Computed values

TiSe(11-20) slab (P-6m2, No. 187), thickness t = 6.7 Å
functional: HSE06
remark: doubtful: the gap is so narrow that the bands may be crossed or inverted
calculated band gap E_g: 0.12 eV

AgTaO3 (P4/mbm)
functional: HSEsol
calculated band gap E_g: 3.12 eV